First-principles data

monoclinic C$_{16}$H$_{21}$BrO (#4) by r2SCAN+rVV10 shifted to the HSE06 gap → static index of refraction (electronic only) 1.70, ε$_{∞}$ 2.88, refractive index at 589 nm 1.73, Δn (long-wavelength limit) 0.217, birefringence at 589 nm 0.245, Abbe number 31
triclinic C$_{16}$H$_{20}$INO$_{2}$ (#2) by r2SCAN+rVV10 → number of electrons in occupied 2p states per N atom 2.6, mean energy of the filled nitrogen 2p states measured from the valence band edge -6.45 eV, number of electrons in occupied 5p states per I atom 5.7, mean energy of the filled iodine 5p states measured from the valence band edge -0.61 eV
B20 nickel monosilicide by r²SCAN → reflectivity (450 nm) 53 %, reflectivity (550 nm) 54 %, reflectivity (633 nm) 60 %, reflectivity (650 nm) 60 %
trigonal Ba3 Bi1 O9 Sb2 (#164) by r²SCAN → Fermi-level DOS projected onto Ba 5d orbitals (per eV per Ba atom) 0.009, Fermi-level DOS projected onto Bi 6s orbitals (per eV per Bi atom) 0.073, Fermi-level DOS projected onto Bi 6p orbitals (per eV per Bi atom) 0.26, Fermi-level DOS projected onto Sb 5s orbitals (per eV per Sb atom) 0.43, Fermi-level DOS projected onto Sb 5p orbitals (per eV per Sb atom) 0.12, Fermi-level DOS projected onto O 2p orbitals (per eV per O atom) 0.12
LaMg2InSn (I4mm) by r²SCAN → magnitude of the Mg quadrupole coupling constant 2.34 MHz, highest nuclear quadrupole resonance frequency of magnesium 0.636 MHz, EFG V$_{zz}$ (In) 5.63 ×10²¹ V/m², asymmetry parameter of the electric field gradient at In 0.00, magnitude of the In quadrupole coupling constant 105 MHz, highest nuclear quadrupole resonance frequency of indium 17.5 MHz
CuGaIBr3 (P1) by r2SCAN+rVV10 → closest Ga–Br contact distance 2.36 Å, closest Cu–Br contact distance 2.45 Å, closest Ga–I contact distance 2.54 Å
cubic strontium titanium trioxide (#221) by r2SCAN shifted to the HSE06 gap → energy at which direct absorption first reaches 10 per micrometre 4.06 eV, α at 589 nm (direct transitions only) 0.00 per μm, photovoltaic efficiency limit of a 0.5 μm film from direct optical transitions 0.4 %
orthorhombic Al4 La1 Pd1 (#63) by r²SCAN → ΔE$_{f}$ -0.64 eV/atom